With DD-PBE0 on HSE06 geometries, we obtain for Hf at the In position complexed with a Ga monovacancy (Hf_In–V_Ga) in ZnGaInO4 (space group P2/m) (Ga and Zn ordered in rows, charge -1, spin 1/2, on the In site with 6 O at a mean 2.19 Å, about C1 symmetry, nucleus: Zn with 4 O at 1.95 to 2.00 Å, 1.96 Å from the atom with the most spin, the higher in isotropic coupling's size of 2 such) (remark: the isotropic part lacks core polarization) a ⁶⁷Zn isotropic hyperfine interaction A_iso of -17.9 MHz and an axial component (A∥ − A_iso)/2 of the ⁶⁷Zn hyperfine tensor of -1.90 MHz.